Calculated properties

Crystal & experiment & Functional & Remark & Result \\
\hline
ZrGe in contact with GaSb(001) & - & r²SCAN & - & interface energy 0.70 J/m² \\
TiB2 in contact with CdTe(110) & - & r2SCAN with HSE06 band edges & this method failed a lab check: a barrier's change between two contacts on one III–V crystal; this method failed a lab check: a barrier's change between two nitrides or other such compounds on Si or Ge & electron barrier -0.10 eV; hole barrier 1.35 eV \\
Cu(001) on top of rock salt-structured BaO(001) & - & r2SCAN+rVV10 with HSE06 band edges & - & electron barrier 1.25 eV \\
P63mc ZnS(0001)A [4H polytype] on Pnma ThSe2(001) & - & r2SCAN+rVV10 & - & work of separation 0.89 J/m²; shortest distance across 2.42 Å; interface dipole -0.05 eV \\
cubic GaN(100)/BaTe(100) heterostructure & - & r2SCAN+rVV10 with HSE06 band edges & - & valence offset (film less substrate) -0.80 eV; conduction offset (film less substrate) 0.16 eV \\
P4/mmm TiAlN2(001) [rock salt (100)] on Pnma GdAlO3(100) & - & r2SCAN+rVV10 with HSE06 band edges & this method failed a lab check: a barrier's change between two metals on one substrate; 4f levels left out & electron barrier 1.83 eV; hole barrier 5.01 eV \\
Ti(10-10) contact to 1L-WSSe (Se side down) & - & r2SCAN+rVV10 & - & unrelaxed work of separation 1.534 J/m²; spacing 2.138 Å; work function of the contact 3.966 eV; change of vacuum level on adding the sheet 0.869 eV \\
F-43m GaAs(110) on P-4m2 AlGaAs2(112) [zincblende (110)], fit 2 & the interface of GaAs with Al0.5Ga0.5As: valence band offset = 0.21 eV (in size, optical) & r2SCAN+rVV10 with dielectric-dependent hybrid r2SCAN band edges & not checked against measurements & valence offset (film less substrate) 0.30 eV; conduction offset (film less substrate) -0.21 eV \\
I4/mmm Pt2Si(100) on F-43m InAs(100) & - & r2SCAN+rVV10 & this method failed a lab check: work of separation & work of separation 1.96 J/m² \\
SrHf0.25Sn0.75O3/La0.5Y0.5ScO3 heterojunction, strained to NdScO3 (001) & - & a dielectric-dependent hybrid + SOC & - & hole barrier from the first layer into the second -0.673 eV; computed first layer's gap 5.420 eV; computed second layer's gap 6.266 eV \\
Ir(111) on top of Mo-terminated CuAl2-structured Mo2B(001) & - & r2SCAN+rVV10 & this method failed its lab check & work of separation 5.92 J/m²; work of adhesion (at most twice the metal's surface energy) 5.81 J/m²; contact angle 0 degrees \\
PtSi(100) on a Ni3Sn4(20-1) substrate & - & r2SCAN+rVV10 & - & work of separation 2.64 J/m²; shortest distance across 2.16 Å; contact potential 0.63 eV \\
ScB2 in contact with Cd2SeTe(001) & - & r²SCAN & - & interface energy 0.43 J/m² \\
amorphous Si0.6Al0.4O1.54N0.17 on GaN & - & r2SCAN with hybrid band edges & a learned potential made the glass; this method failed a lab check: barrier for electrons & electron barrier 3.928 eV \\
I4/mmm MoSi2(110) on P63mc ZnS(0001)A [4H polytype] & - & r2SCAN+rVV10 & this method failed a lab check: work of separation & work of separation 1.28 J/m² \\
LuPd(100) on top of Cu2ZnSnS4(001) & - & r2SCAN+rVV10 with HSE06 band edges & this method failed a lab check: a barrier's change between two metals on one substrate & electron barrier 0.18 eV; hole barrier 1.15 eV \\
Cu3Au(111) on an In6WO12(0001) substrate & - & r2SCAN+rVV10 & this method failed a lab check: work of separation & work of separation 1.07 J/m² \\
interface between amorphous AlLaO3 and Si & - & r²SCAN & a learned potential made the glass; this method failed its lab check & insulator density 4.780 g/cm³; insulator's optical permittivity 3.421 \\
Pnma GeSe(100) on P42/mnm MgF2(100) & - & r2SCAN+rVV10 with HSE06 band edges & - & valence offset (film less substrate) 6.65 eV; conduction offset (film less substrate) -1.65 eV \\
InAsP (P fraction 0.5)/InP heterojunction, strained to InAs0.25P0.75 (001) & - & HSE06 + SOC & - & electron barrier from the first layer into the second 0.228 eV; hole barrier from the first layer into the second 0.242 eV; computed first layer's gap 0.825 eV; computed second layer's gap 1.295 eV \\
CrSi in contact with F-terminated diamond(111) & - & r2SCAN with HSE06 band edges & this method failed its lab check & electron barrier 0.38 eV; hole barrier 4.91 eV \\
AuIn2(111) contact to 1L-WSe2 & - & r2SCAN+rVV10 with HSE06 band edges & this method failed a lab check: a barrier's change between two contacts, against spectra & electron barrier 0.76 eV; hole barrier 0.989 eV \\
In0.6875Al0.1875Ga0.125As/InP on InP(001) & - & HSE06 + SOC & - & electron barrier from the first layer into the second 0.195 eV; hole barrier from the first layer into the second 0.395 eV; computed first layer's gap 0.794 eV; computed second layer's gap 1.384 eV \\
interface between largely disordered Pb3Ru and amorphous HfSiO4, with 2 interfacial O atoms per nm² & - & r²SCAN & a learned potential made the glass; this method failed its lab check & effective work function 4.704 eV \\